Calculated properties

HSE06 run on manganese gallium nitride (Mn3GaN) (P4/mmm, no. 123) (remark: not the ground state) finished: mean density of states in a window of roughly ±0.4 eV centred on EF = 0.325 states/eV per atom, largest atomic spin magnetic moment = 3.862 μ_B; vs measured: Mn3GaN (cubic, Pm-3m): ordered moment = 2.34 μB (for Mn, 4.2 K)
r2SCAN+SOC run on PbSn3Mo2 (Fmm2, no. 42) finished: mean density of states in a window of roughly ±0.4 eV centred on EF = 0.465 states/eV per atom, E_mix (ref. MoSn2 and MoPb2, both I4/mcm) = 11.41 meV atom⁻¹
optB86b-vdW run on ZrHfY4P6 (Cmmm, no. 65) finished: mean density of states in a window of roughly ±0.4 eV centred on EF = 0.272 states/eV per atom
GAM run on BiIn4Sb2Se (I-42m, no. 121) finished: mean density of states in a window of roughly ±0.4 eV centred on EF = 0.290 states/eV per atom